amorphous Al$_2$O$_3$ with 7.2 OH per 100 Å² of surface, reaction O-H* + WF6 → O-WF5* + HF at a full inhibitor layer of (dimethylamino)trimethylsilane (bound by SiMe3(NMe2) + H* → SiC3H9* + C2H7N; 2.7 per nm²), 1.11 nm² cell
functional: r2SCAN+rVV10
remark: one patch of a glass that a learned potential made; the slab has a lower form
H–F distance between the reacting atoms in the transition state: 1.08 Å
W–O distance between the reacting atoms in the transition state: 1.91 Å
O–H distance between the reacting atoms in the transition state: 1.35 Å
W–F distance between the reacting atoms in the transition state: 2.10 Å